| Compound | Symmetry | Method | Remark | Result | lab value |
|---|---|---|---|---|---|
| SrMgGa2Si | Imm2 | DFT-r2SCAN | - | strontium electric field gradient (V_zz) 3.40 ×10²¹ V/m²; η of the EFG at Sr 0.30; Sr NQCC (absolute value) 25.1 MHz; maximum strontium nuclear quadrupole resonance (NQR) frequency 4.15 MHz; magnesium electric field gradient (V_zz) -1.09 ×10²¹ V/m²; η of the EFG at Mg 0.08 | - |
| Eu₅Li₂O₈ | C2/m, No. 12 | DFT-r2SCAN | - | bulk modulus B 126 GPa | - |
| C₃H₆S₄ | P2₁/c, No. 14 | r²SCAN+rVV10 | - | hole effective mass at 9° from the normal to the bc plane 2.6 m_0; hole effective mass along b 4.4 m_0; hole effective mass at 9° from the c axis 6.6 m_0 | - |
| VSe2O6 | P4cc | DFT-HSE06 | - | magnitude of the largest V magnetic moment within atomic spheres 0.72 μB; magnitude of the largest O magnetic moment within atomic spheres 0.11 μB | - |
| CoMn | R3̄m, No. 166 | DFT-r2SCAN | - | bandwidth of hyperbolic dispersion 0.00 eV; ⟨ε_2^inter⟩ (800–2500 nm) 46 | - |
| C14H13N5O5 | P-1 | r²SCAN+rVV10 | - | 2p orbital population per C atom (occupied states) 2.6; centre of gravity of the occupied C 2p states with respect to the top of the valence band -5.31 eV; 1s orbital population per H atom (occupied states) 0.7; centre of gravity of the occupied H 1s states with respect to the top of the valence band -5.96 eV; 2p orbital population per O atom (occupied states) 4.4; centre of gravity of the occupied O 2p states with respect to the top of the valence band -4.02 eV | - |
| CaO₈P₂Pd | P3̄, No. 147 | DFT-r2SCAN | - | 4d orbital population per Pd atom (occupied states) 7.9; centre of gravity of the occupied Pd 4d states with respect to the top of the valence band -3.65 eV; 3p orbital population per P atom (occupied states) 1.1; centre of gravity of the occupied P 3p states with respect to the top of the valence band -5.09 eV; 2p orbital population per O atom (occupied states) 5.0; centre of gravity of the occupied O 2p states with respect to the top of the valence band -2.97 eV | - |
| Ag2PdF6 | P42/mnm | DFT-HSE06 | - | computed direct band gap 2.08 eV; computed E_g (with SOC) 1.93 eV | - |
| BeBr₆Li₄ | Cc, No. 9 | r²SCAN + SOC | - | valence-band spin splitting 0.00 meV; spin splitting of the conduction band 0.00 meV | - |
| Na₂O₈P₂U | P3̄, No. 147 | r²SCAN+U | - | C15 0.0 GPa | - |
| CaNiSi₂ | Cmcm, No. 63 | DFT-r2SCAN | - | bulk modulus B 102 GPa | - |
| Zr2VZn | P4/mmm | DFT-r2SCAN | - | λ_dip (reflectance) 470 nm; reflectance at the dip minimum 48 % | - |
| MoCl5 | P-1 | r²SCAN+U+rVV10 | - | E_form -0.90 eV per atom | MoCl5 (C2/m): formation enthalpy = -527.2 kJ/mol (298 K) |
| RaZnO2 | P3121 | DFT-r2SCAN | - | valence-band hole effective mass within the ab plane 3.0 m_0; effective mass of holes in the c direction 3.9 m_0 | - |
| La₄PtSn₃ | Pmm2, No. 25 | DFT-r2SCAN | metallic, and in good metals electrons carry most of the heat | B/G 2.47; longitudinal speed of sound 3.55 km/s; shear sound velocity 1.82 km/s; Debye velocity 2.04 km/s; Debye temperature θ_D 194 K; theoretical minimum κ_L 0.41 W/(m·K) | - |
| Ba2FeGe2O7 | P-421m | r²SCAN+U | - | germanium electric field gradient (V_zz) 8.91 ×10²¹ V/m²; η of the EFG at Ge 0.65; Ge NQCC (absolute value) 42.2 MHz; maximum germanium nuclear quadrupole resonance (NQR) frequency 6.79 MHz | - |
| BiLuO₄ | C2/c, No. 15 | r²SCAN + SOC | - | valence-band spin splitting 0.00 meV; valence-band spin-splitting coefficient α 0.00 eV Å; spin splitting of the conduction band 0.00 meV; conduction-band spin-splitting coefficient α 0.00 eV Å | - |
| K8Bi2Te | Immm | r²SCAN+rVV10 shifted to the HSE06 gap | - | n(0) 2.53; ε_inf 6.38; index of refraction at 589 nm 3.00; Δn (long-wavelength limit) 0.020; optical anisotropy Δn (589 nm) 0.216; threshold energy for direct absorption of 1 per micrometer 0.98 eV | - |
| VMo2Cr3 | Cmmm | DFT-r2SCAN | - | 3d orbital population per V atom (occupied states) 3.8; occupied V 3d band centre relative to E_F -1.74 eV; 4d orbital population per Mo atom (occupied states) 5.2; occupied Mo 4d band centre relative to E_F -2.76 eV; 3d orbital population per Cr atom (occupied states) 5.1; occupied Cr 3d band centre relative to E_F -1.99 eV | - |
| Nb₃Ni₂Pt₃ | Immm, No. 71 | DFT-r2SCAN | - | ħω_p (intraband, unscreened) 4.39 eV; minimum principal-axis bare plasma energy ħω_p,min 3.39 eV; lowest bulk plasmon energy 13.16 eV; localized surface plasmon resonance quality factor −ε_1/ε_2 at 633 nm 0.07; opaque-surface solar absorptance α_sol 37 %; light transmittance τ_v of a 10 nm layer 15 % | - |
| MgNbNi₆ | P4/mmm, No. 123 | DFT-r2SCAN | - | Im ε_inter at ħω = 3 eV 18; Im ε_inter at ħω = 5 eV 6.5 | - |
| Ti8NiZn3 | P4/mmm | DFT-r2SCAN | - | C11 209 GPa; C12 65.3 GPa; C13 114 GPa; C33 150 GPa; C44 105 GPa; C66 46.7 GPa | - |
| AlIr₅Zr₂ | Pbam, No. 55 | DFT-r2SCAN | - | E_form -0.93 eV per atom | - |
| K₃Te₈ThY₃ | R3̄m, No. 166 | r²SCAN+rVV10 | - | 5s orbital population per Te atom (occupied states) 1.7; centre of gravity of the occupied Te 5s states with respect to the top of the valence band -10.00 eV; 5p orbital population per Te atom (occupied states) 4.7; centre of gravity of the occupied Te 5p states with respect to the top of the valence band -1.58 eV | - |